- InAlAsSb [Pmn21, no. 31], (110) surface, 15.0 Å film: DFT (PBEsol) surface energy σ 0.50 J/m²
- Hf2CoN2 [I4/mmm, no. 139], (001) surface, 5.8 Å film: hybrid DFT (HSE06) (remark: doubtful: it includes the strain energy of another functional's geometry) surface energy σ 1.02 J/m²